Simulation summary

[r²SCAN+rVV10] P63/mmc Ti2AlC(0001) on Fd-3m YIr2(111): work of separation = 4.13 J/m², shortest distance across = 2.60 Å, contact potential = 1.30 eV
[r²SCAN+rVV10] lanthanum monoselenide (100) (Fm-3m) on a HgCdO₂ (11-1) (C2/m) substrate (remark: this method failed a lab check: work of separation): work of separation = 2.64 J/m²
[r²SCAN+rVV10 with HSE06 band edges] titanium dioxide (110) (P4₂/mnm)/zirconia (100) (P4₂/nmc) interface: valence offset (film less substrate) = 0.637 eV, conduction offset (film less substrate) = -1.68 eV
[r²SCAN+rVV10] gallium arsenide (110) (F-43m) on an AlGaN₂ (100) (Pmc2₁) [wurtzite (11-20)] substrate: work of separation = 1.16 J/m², shortest distance across = 1.93 Å, interface dipole = 0.0521 eV
[r2SCAN] silicon (110)–Er₃Si₅ interface: interface energy = 0.595 J/m²
[r²SCAN+rVV10 with HSE06 band edges] lanthanum (0001) (P6₃/mmc) on top of silver aluminate (11-20) (P6₃/mmc) (remark: this method failed a lab check: a barrier's change between two metals on one substrate): electron barrier = 0.656 eV, hole barrier = 2.22 eV
[r²SCAN+rVV10] indium (101) (I4/mmm) on a BiTi₈O₇ (010) (Cmmm) substrate, fit 2: work of separation = 1.10 J/m², shortest distance across = 2.98 Å, contact potential = 0.922 eV
[r²SCAN+rVV10] thortveitite-structured yttrium disilicate (110)/platinum (111) interface: spacing = 2.13 Å
[r²SCAN+rVV10] pentatitanium trisilicide (10-10) (P6₃/mcm) on a barium peroxide (001) (I4/mmm) substrate: shortest distance across = 1.86 Å, interface dipole = 0.564 eV
[r²SCAN+rVV10] copper (100) (Fm-3m) on a trimolybdenum silicide (100) (Pm-3n) substrate: work of separation = 3.86 J/m², shortest distance across = 2.43 Å, contact potential = -0.0346 eV
[r²SCAN+rVV10 with HSE06 band edges] CaZn₂As₂ (10-11) (P-3m1)/zinc cyanamide (110) (I-42d) interface: valence offset (film less substrate) = 2.88 eV, conduction offset (film less substrate) = -0.827 eV
[r²SCAN+rVV10] copper(I) chloride (110) (F-43m) on a gallium phosphide (110) (F-43m) substrate: work of separation = 1.17 J/m², shortest distance across = 2.17 Å, interface dipole = -0.178 eV
[r2SCAN] tetragonal PrPd₂As₂(105) surface (space group I4/mmm): surface energy = 0.83 J/m²
[HSE06 + SOC] interface of Al₀.₅Ga₀.₅As with Al₀.₉₃₇₅Ga₀.₀₆₂₅As₀.₉₃₇₅P₀.₀₆₂₅ grown on Al₀.₅Ga₀.₅As(001): electron barrier from the first layer into the second = -0.258 eV, hole barrier from the first layer into the second = 0.276 eV, calculated first layer's gap = 1.96 eV, calculated second layer's gap = 1.97 eV
[r2SCAN] monoclinic Tl₂ZrO₃ (space group P2₁/m): bulk modulus = 21 GPa
[HSE06] monoclinic Ga₃AlN₄ (space group Pm): least vertical distance from the electrons' band to the next, near its edge, in HSE06, up to 5 eV = 2.34 eV